clean Ru(0001), reaction [C6H17N2Si]* + Ru(dmbd)(CO)3 → [C6H17N2Si]Ru(dmbd)(CO)2* + CO (Ru(dmbd)(CO)3 = tricarbonyl(2,3-dimethylbutadiene)ruthenium) at a full inhibitor layer of bis(dimethylamino)dimethylsilane (bound by SiMe2(NMe2)2 → SiC6H17N2* + ½ H2; 1.9 per nm²), simulation cell cross-section 1.57 nm²
functional: r²SCAN+rVV10
remark: not checked against measurements; an unconfirmed saddle
E_TS − E(separated reactants): 1.05 eV
reaction barrier from the adsorbed state: 1.60 eV

As2Se3 (amorphous), reaction As-Se + H2O → As-OH + H-Se of one molecule with one As-Se bond, search over bonds of this kind, lowest result
functional: r²SCAN on r²SCAN+rVV10 geometries
remark: barely checked against measurements; a learned potential made the glass; probably about 0.2 eV too low, to judge by coupled cluster on molecules; the molecule may have easier ways to react; includes a lasting rearrangement of the glass
energy of the activated complex relative to the free gas and the bare glass: 0.68 eV